Simulation summary

[PBEsol ΔSCF on r2SCAN+rVV10 geometries] pristine Ru(0001), Cl atom (in Cl2Si; bonded to Si) of reacted SiHCl3 (split into Cl2Si (on Ru), H (on Ru) and Cl (on Ru)), adsorbate coverage of 0.99 per nm² (remark: its lab check passed, but had no case like this; other products may be lower): core-level Cl 2p3/2 binding energy (from the Fermi level, calibrated to one measured line) = 198.84 eV
[PBEsol ΔSCF on r2SCAN+rVV10 geometries] α-Al₂O₃ (0001) (hydroxylated, bridging OH: 15.3 nm⁻²), Cl atom (bonded to Sn; accepting an H bond from O; one of 4 alike) of intact adsorbed SnCl4, adsorbate coverage of 0.73 per nm² (remark: its lab check passed, but had no case like this; a bond of the surface opens): core-level Cl 2p3/2 binding energy (from the vacuum level of the adsorbate-free surface, calibrated to one measured line) = 203.43 eV